SrCuGaSi2 in I-4m2, neutral interstitial carbon, periodic cell with 25 atoms
functional: r²SCAN
density of states within about 0.4 eV of the Fermi level: 0.268 states/eV per atom

LiScIrSb in F-43m
functional: vdW-DF-C09
remark: doubtful: it includes the strain energy of another functional's geometry
formation energy: -0.8 eV per atom

V2Ir3Zn in P4/mmm, neutral V vacancy, 24-atom cell, from the pure elements
functional: r²SCAN
formation energy: 2.4 eV

MgPd2Cu in Fm-3m
functional: r2SCAN-L
calculated band gap: 0.0 eV